{"formula": "low-density a-InGaZnO4 (ρ = 5.53 g/cm³)", "case": "In atom (bonded to 5 O at 2.01 to 2.32 Å), pristine, quenched model 4", "xc": "LAK on r2SCAN geometries", "remark": "such values missed their lab check, which had only other elements; a learned potential made the glass; the sign means little, as η is near 1", "C_Q(¹¹⁵In) [MHz]": 262}